DFT (PBEsol) run on orthorhombic NiCo2Ti3Si3 (Amm2, orthorhombic), indium-for-silicon substitution (next to 4 Co, 2 Ni and 3 Ti), with 16.7% indium finished: lattice parameter a = 3.829 Å, b lattice parameter = 10.29 Å, lattice parameter c = 6.027 Å, mean distance between the dopant and its 9 nearest neighbours = 2.619 Å, per-atom volume change ΔV/V_0 = 4.548 %
HSE06 hybrid DFT run on orthorhombic ZrTiO4 (zirconium titanate) (Pmn2_1, orthorhombic), (100) facet, 3.9 Å thick film finished: ionization potential = 8.7 eV
HSEsol run on 1T-tin disulfide, 2D sheet, 3 monolayers finished: ionization potential = 7.3 eV; vs measured: SnS2 (P-3m1): ionisation energy 6.44 eV (single crystal, 300 K, slight surface contamination, possible band bending, XPS)
SevenNet-l3i5 (machine-learned potential) run on In4GaAs5 (R3m) finished: formation energy = -0.2 eV per atom
DFT (PBE) run on TiO2 (P42/nmc) finished: average electron effective mass = 0.71 m0; vs measured: TiO2 (anatase, I41/amd): electron mass 1 m_e (approximate)
SevenNet-0 (machine-learned potential) run on orthorhombic NbTaTiHfB8 (Pmmm, orthorhombic) finished: formation energy = -0.9 eV per atom
r2SCAN meta-GGA run on hexagonal PtMn3 (10-10) (P6_3/mmc, hexagonal), 8.9 Å thick film (remark: doubtful) finished: total density of states (TDOS) at E_F = 0.728 states/eV per atom
DFT (PBEsol) run on monoclinic Nb3TaAsP3 (010) (Cm, monoclinic), 5.0 Å thick film finished: DOS within ~0.2 eV of E_F = 0.667 states/eV per atom
PET-OMAD-S (machine-learned potential) run on tetragonal InLi3 (I4/mmm, tetragonal) finished: formation energy = -0.2 eV per atom
r²SCAN+rVV10 run on orthorhombic WNbSSe3 (Pmm2, orthorhombic), neutral tungsten monovacancy (next to 2 S and 4 Se), 24-atom simulation cell finished: mean radial displacement of the defect's first coordination shell (positive outward) = 0.065 Å, largest atomic shift in the host crystal = 0.226 Å
DFT-LDA run on tetragonal Zn2SiO4 (zinc silicate) (I-42d, tetragonal), antimony-for-silicon substitution, 1 out of 4 finished: computed maximum bandgap in the neighbourhood of the Fermi energy = 1.661 eV, computed energy of the lowest unoccupied state relative to the highest occupied state = 0.000 eV; vs measured: undoped Zn2SiO4 (willemite, R-3): band gap 5.4 eV
DFT (PBE) run on tetragonal CoLaSi (P4/nmm, tetragonal) finished: DOS within ~0.2 eV of E_F = 0.524 states/eV per atom, degree of spin polarisation around E_F = 36.41 %, largest single-site spin moment (m_max) = 0.400 μ_B
rVV10 run on monoclinic PbSnGe2Se4 (Pm, monoclinic) finished: volume per atom = 27 Å^3/atom
HSEsol run on trigonal AlB2P3 (P3m1, trigonal) finished: computed VBM–CBM gap = 0.8 eV
optB86b-vdW run on trigonal GaCaGeH (11-20) (P3m1, trigonal), 10.4 Å thick film finished: ionization potential = 4.3 eV
DFT-LDA run on orthorhombic RhFeSc (Imma, orthorhombic) finished: DOS within ~0.4 eV of E_F = 0.918 states/eV per atom, degree of spin polarisation around E_F = -13.91 %, largest single-site spin moment (m_max) = 2.063 μ_B